DFT results

polar orthorhombic (Pca21) ZrO2 with Ce on 6.25% of the cation sites, (111) film at -3% biaxial strain, one quasi-random Zr30Ce2O64 cell, single domain, axis 1 the long one and 3 along the polarization as counted from fluorite
functional: DFT (PBEsol)
remark: not checked against measurements
C11: 406 GPa
C22: 388 GPa
C33: 359 GPa
C23: 135 GPa
C13: 145 GPa
C12: 181 GPa

polar orthorhombic (Pca21) ZrO2 with Ba on 3.12% of the cation sites and compensating vacancies on 1.56% of the O sites, stress-free, one quasi-random Zr31BaO63 cell, single domain, axis 1 the long one and 3 along the polarization as counted from fluorite
functional: DFT-LDA
remark: not checked against measurements
C11: 380 GPa
C22: 354 GPa
C33: 349 GPa
C23: 119 GPa
C13: 121 GPa
C12: 152 GPa

wurtzite AlN co-doped with Mg (16.7% of cation sites) and Hf (16.7% of cation sites), (0001) film, εxx = εyy = -3%, single SQS cell (Al32Mg8Hf8N48), single ferroelectric domain
functional: r2SCAN+rVV10
remark: not checked against measurements
C11: 344 GPa
C12: 164 GPa
C13: 124 GPa
C33: 311 GPa
C44: 80 GPa

polar orthorhombic (Pca21) HfO2 with Be on 6.25% of the cation sites and compensating vacancies on 3.12% of the O sites, stress-free, one quasi-random Hf30Be2O62 cell, single domain, axis 1 the long one and 3 along the polarization as counted from fluorite
functional: DFT (PBEsol)
remark: not checked against measurements
C11: 330 GPa
C22: 363 GPa
C33: 369 GPa
C23: 125 GPa
C13: 109 GPa
C12: 130 GPa

polar orthorhombic (Pca21) Hf0.5Zr0.5O2 with Ga on 6.25% of the cation sites and compensating vacancies on 1.56% of the O sites, (001) film at -2% biaxial strain, one quasi-random Hf15Zr15Ga2O63 cell, single domain, axis 1 the long one and 3 along the polarization as counted from fluorite
functional: DFT (r2SCAN)
remark: not checked against measurements
C11: 400 GPa
C22: 407 GPa
C33: 426 GPa
C23: 152 GPa
C13: 119 GPa
C12: 182 GPa

Hf0.5Zr0.5O2, polar orthorhombic phase (Pca21), one Hf16Zr16O64 quasi-random supercell as a single-domain (111) film, equibiaxial strain of 0%, Voigt axes set with 1 on the long axis and 3 on the polarization vector counted from the fluorite structure
functional: DFT-LDA
remark: not checked against measurements
C11: 419 GPa
C22: 407 GPa
C33: 388 GPa
C23: 137 GPa
C13: 133 GPa
C12: 171 GPa

polar orthorhombic (Pca21) Hf0.5Zr0.5O2 with Yb on 18.8% of the cation sites and compensating vacancies on 4.69% of the O sites, stress-free, one quasi-random Hf13Zr13Yb6O61 cell, single domain, axis 1 the long one and 3 along the polarization as counted from fluorite
functional: r2SCAN+rVV10
remark: not checked against measurements; the polar phase is strongly distorted
C11: 358 GPa
C22: 389 GPa
C33: 390 GPa
C23: 136 GPa
C13: 120 GPa
C12: 140 GPa

wurtzite AlN co-doped with Li (2.08% of cation sites) and Ti (4.17% of cation sites), zero stress, single Al45Ti2LiN48 SQS, monodomain state
functional: r2SCAN+rVV10
remark: not checked against measurements
C11: 388 GPa
C12: 139 GPa
C13: 111 GPa
C33: 348 GPa
C44: 117 GPa